{"formula": "LiBaLuS3", "sg": "C2/m", "xc": "derived from r²SCAN, and from the RPA on the lowest face (on RPBE's orbitals, with r²SCAN's relaxation)", "RPA Griffith toughness [MPa √m]": 0.321}
{"formula": "rock-salt MgS", "sg": "Fm-3m", "xc": "derived from r²SCAN, and from the RPA on the lowest face (on RPBE's orbitals, with r²SCAN's relaxation)", "RPA Griffith toughness [MPa √m]": 0.4}